We ran DFT (LDA) on stannite Cu2CdSnS4 and found that its volume is 20.1 Å³ per atom.
When W2Re (Cmmm) is calculated with DFT-r2SCAN, the volume is 15.5 Å³ per atom.
When InB4P2Sb3 (R3m) (under 4 GPa pressure) is calculated with DFT-r2SCAN, the volume is 17.5 Å³ per atom.
We ran DFT-HSE06 on Sn3Si2C3 (Fmm2) and found that its volume is 17.5 Å³ per atom.